At the r²SCAN level, orthorhombic SrLaAuSTe$_2$ (Cmcm) (remark: doubtful) shows an electron band mass of 0.43 m_e.

At the r2SCAN+D3(BJ) level, YHAt2 (P63/mmc) shows an electron band mass of 0.63 m_e.

According to PET-MAD-S 1.6 (machine-learned potential), Ag4Zn2InGa (Cmmm) has a bulk elastic modulus of 73 GPa.

According to WC, tetragonal Zr$_2$Se (P4/nmm) has a DOS near E$_F$ (about ±0.2 eV) of 0.689 states/eV per atom.